Simulation summary

compound	symmetry	system	functional	result
Sc$_{4}$InGeC$_{2}$	P-6m2	-	r2SCAN meta-GGA	unit-cell edge length a 3.334 Å; cell length c 14.63 Å; theoretical density 4.614 g/cm3; average distance from each atom to its closest neighbor 2.486 Å; closest atom–atom distance 2.274 Å
Co$_{3}$Al$_{4}$	R-3m	-	r2SCAN meta-GGA	unit-cell edge length a 4.001 Å; cell length c 19.20 Å; theoretical density 5.329 g/cm3; average distance from each atom to its closest neighbor 2.409 Å; closest atom–atom distance 2.384 Å
Hf$_{2}$Ta$_{3}$Ge$_{4}$	P2$_{1}$/c	-	r2SCAN meta-GGA	unit-cell edge length a 6.950 Å; lattice constant b 6.939 Å; cell length c 6.821 Å
GdOs$_{2}$Si$_{2}$	I4/mmm	-	GGA-PBEsol	unit-cell edge length a 4.130 Å; cell length c 9.703 Å
ordered Sn$_{0.125}$Ge$_{0.875}$	P-4m2	Al atom occupying a Sn lattice site (Al$_{\mathrm{Sn}}$), on 1 of 4 sublattice sites	r2SCAN meta-GGA	unit-cell edge length a 4.063 Å; cell length c 11.60 Å; average distance from the impurity site to the 4 nearest atoms 2.470 Å; atomic volume change ΔΩ/Ω$_{0}$ -1.494 %
Hf$_{5}$NbRu$_{6}$	Immm	-	r2SCAN meta-GGA	unit-cell edge length a 4.553 Å; lattice constant b 6.430 Å; cell length c 13.65 Å
Sn$_{2}$Ge$_{3}$Si$_{7}$	Cm	Ga atom occupying a Ge lattice site (Ga$_{\mathrm{Ge}}$) (next to 2 Ge and 2 Si), on 1 of 9 sublattice sites	r2SCAN meta-GGA	unit-cell edge length a 13.32 Å; lattice constant b 4.004 Å; cell length c 11.44 Å; average distance from the impurity site to the 4 nearest atoms 2.423 Å; atomic volume change ΔΩ/Ω$_{0}$ -0.042 %
Ta$_{5}$Si$_{3}$ (pentatantalum trisilicide)	Fmmm	Co atom occupying a Si lattice site (Co$_{\mathrm{Si}}$) (site 1 of 3), on 1 of 12 sublattice sites	r2SCAN meta-GGA	unit-cell edge length a 9.224 Å; lattice constant b 9.231 Å; cell length c 11.85 Å; average distance from the impurity site to the 10 nearest atoms 2.738 Å; atomic volume change ΔΩ/Ω$_{0}$ -0.147 %
Sc6Sb3AsSe2	C2/m	-	r2SCAN meta-GGA	unit-cell edge length a 6.935 Å; lattice constant b 12.00 Å; cell length c 6.985 Å
ordered Cd$_{0.2}$Hg$_{0.8}$Te	I-4	As atom occupying a Te lattice site (As$_{\mathrm{Te}}$) (next to 4 Hg), on 1 of 15 sublattice sites	r2SCAN meta-GGA	unit-cell edge length a 10.33 Å; cell length c 6.518 Å; average distance from the impurity site to the 4 nearest atoms 2.573 Å; atomic volume change ΔΩ/Ω$_{0}$ -2.021 %
Pd$_{2}$Si (palladium silicide)	P31m	-	r2SCAN meta-GGA	unit-cell edge length a 6.460 Å; cell length c 3.516 Å
BaMn$_{2}$C$_{2}$	I4/mmm	-	GGA-PBEsol	unit-cell edge length a 3.561 Å; cell length c 11.19 Å; theoretical density 6.347 g/cm3; average distance from each atom to its closest neighbor 2.189 Å; closest atom–atom distance 1.919 Å